Simulation summary

Formula & Space group & Case & Method & Remark & Result & measured \\
\hline
COW$_{2}$ & P3m1, no. 156 & (11-20) facet, 4.4 Å thin film & DFT-PBE & doubtful & density of states within about 0.2 eV of the Fermi level 0.315 states/eV per atom & - \\
O$_{2}$Rh & P4$_{2}$/mnm, no. 136 & (001) facet, 9.3 Å thin film & DFT-PBE & - & surface energy 1.86 J/m² & - \\
Ag3Sb & Pmmn & (100) surface, 7.2 Å film & DFT-PBEsol & - & work function 4.62 eV & - \\
NbS$_{4}$W & P-6m2, no. 187 & S-site Br (next to 3 W), sublattice concentration 1/16 & DFT-r2SCAN & - & density of states within about 0.4 eV of the Fermi level 0.349 states/eV per atom & - \\
Hf$_{2}$O$_{8}$SnZr & Immm, no. 71 & - & DFT (LDA) & doubtful: it includes the strain energy of another functional's geometry & energy of mixing from HfSnO4 and HfZrO4 in the Cmmm structure 17.16 meV/atom & - \\
AlAs$_{2}$In$_{2}$Sb & Imm2, no. 44 & (010) facet, 8.7 Å thin film & DFT-r2SCAN & - & ionization potential 4.91 eV & - \\
Al$_{8}$AsP$_{3}$Sb$_{4}$ & R3m, no. 160 & - & HSE03 & - & calculated band gap 0.89 eV & - \\
FeNiSnZn & P4mm, no. 99 & (110) facet, 4.3 Å thin film & DFT-PBE & - & work function 4.37 eV & - \\
PbSb2O6-type O$_{6}$Sb$_{2}$Sr & P-31m, no. 162 & (10-11) facet, 10.5 Å thin film & HSE06@PBE & - & ionization potential 8.28 eV & - \\
BC8 C & - & (001) facet, H-capped slab of thickness 6.7 Å & SCC-DFTB+LJ (tight binding) & - & calculated band gap 5.78 eV & bulk C (diamond, Fd-3m): band gap = 5.45 eV \\
Cr2C & P-3m1 & (10-10) surface, 7.3 Å film & DFT-PBE & doubtful: it includes the strain energy of another functional's geometry & surface energy 3.05 J/m² & - \\
HfSe$_{6}$Sn$_{2}$ & C2/m, no. 12 & isolated sheet, 1-layer & optB88-vdW & - & electron affinity 5.80 eV & - \\
Ta$_{2}$W & P4/mmm, no. 123 & (110) facet, 9.2 Å thin film & DFT-PBE & - & mean distance to the nearest neighbour 2.737 Å; distance between the film's outermost nuclei 6.780 Å; shortest distance between two atoms 2.706 Å & - \\
Mg$_{2}$S$_{3}$SeZn$_{2}$ & P3m1, no. 156 & (11-20) facet, 5.9 Å thin film & r²SCAN+SOC & doubtful: it includes the strain energy of another functional's geometry & surface energy 0.57 J/m² & - \\
Li3Mg2 & C2/m & - & DFT-PBE & - & density of states within about 0.2 eV of the Fermi level 0.442 states/eV per atom; shear modulus (Hill average) 12.29 GPa; Young's modulus (Hill average) 31.20 GPa & - \\
Hf$_{2}$S$_{6}$Zr & C2/m, no. 12 & - & HSE06@PBE & - & calculated band gap 1.67 eV & - \\